## PdPtNi2 in No. 47
SevenNet-0 (machine-learned potential) results
arithmetic mean of the Voigt and Reuss shear moduli: 63.18 GPa
E_Hill: 172.8 GPa
isotropic Poisson ratio (VRH): 0.367
polycrystalline longitudinal sound velocity: 4.806 km/s
isotropic aggregate VS: 2.202 km/s
Debye temperature from elastic wave velocities: 311.4 K

## cubic RbCdCl3 in Pm-3m
PET-OMAD-S (machine-learned potential) results
arithmetic mean of the Voigt and Reuss shear moduli: 15.18 GPa
E_Hill: 39.83 GPa
second-order elastic constant C11: 66.34 GPa
second-order elastic constant C12: 19.68 GPa
second-order elastic constant C44: 11.31 GPa
isotropic Poisson ratio (VRH): 0.312

## BiSb in P63/mmc
DFT (PBE) results
arithmetic mean of the Voigt and Reuss shear moduli: 16.46 GPa
E_Hill: 44.33 GPa
energy relative to the R3m phase: 96.48 meV/atom

## NiPdGeSi in No. 26
MACE-MPA-0 (machine-learned potential) results
arithmetic mean of the Voigt and Reuss shear moduli: 57.81 GPa
E_Hill: 151.2 GPa
isotropic Poisson ratio (VRH): 0.308
polycrystalline longitudinal sound velocity: 5.173 km/s
isotropic aggregate VS: 2.725 km/s
Debye temperature from elastic wave velocities: 374.8 K